Calculated properties

Task: estimate the r2SCAN on r2SCAN+rVV10 geometries result for a surface W atom (bonded to 10 W, and to 2 C of the adsorbate; 0.1 Å above the adsorbate-free surface's top heavy atom; one of 2 alike) beside intact adsorbed benzaldehyde on bare W(110) (coverage 0.88 per nm²).
Answer: ground-state Bader charge of W 0.34 e and atoms-in-molecules (AIM) charge on W with the core vacancy present and its charge counted -0.26 e